First-principles data

ZnY3C (space group Pm-3m, #221)
functional: MACE-MPA-0 (machine-learned potential)
polycrystalline longitudinal sound velocity: 5.064 km s⁻¹
polycrystalline shear wave velocity: 2.991 km s⁻¹
θD from elastic constants: 346.1 K

SrAu2 (space group Fd-3m, #227)
functional: SevenNet-l3i5 (machine-learned potential)
polycrystalline longitudinal sound velocity: 2.709 km s⁻¹
polycrystalline shear wave velocity: 1.093 km s⁻¹
θD from elastic constants: 128.4 K

ScLiZnAl (space group F-43m, #216)
functional: PET-OMAD-S (machine-learned potential)
polycrystalline longitudinal sound velocity: 5.743 km s⁻¹
polycrystalline shear wave velocity: 3.360 km s⁻¹
θD from elastic constants: 442.4 K

WNi2Pt2 (space group C2/m, #12)
functional: PBEsol
polycrystalline longitudinal sound velocity: 5.025 km s⁻¹
polycrystalline shear wave velocity: 2.567 km s⁻¹
θD from elastic constants: 361.9 K

TaCr2Mn (space group F-43m)
functional: MACE-MPA-0 (machine-learned potential)
polycrystalline longitudinal sound velocity: 5.578 km s⁻¹
polycrystalline shear wave velocity: 2.916 km s⁻¹
θD from elastic constants: 410.0 K

Sr2Ru4Si2AsP (space group Amm2, #38)
functional: PBEsol
remark: doubtful: it relaxed to a cell whose proportions differ from the given one's by over 8%
polycrystalline longitudinal sound velocity: 5.252 km s⁻¹
polycrystalline shear wave velocity: 3.218 km s⁻¹
θD from elastic constants: 405.7 K

rock-salt HfC (space group Fm-3m, #225)
functional: PET-OMAD-S (machine-learned potential)
polycrystalline longitudinal sound velocity: 5.841 km s⁻¹
polycrystalline shear wave velocity: 3.520 km s⁻¹
θD from elastic constants: 502.7 K
experiment: Debye temperature 552 K (NaCl type, from elastic constants)

W2Cr3Fe (space group Amm2, #38)
functional: PBEsol
polycrystalline longitudinal sound velocity: 5.713 km s⁻¹
polycrystalline shear wave velocity: 2.846 km s⁻¹
θD from elastic constants: 407.6 K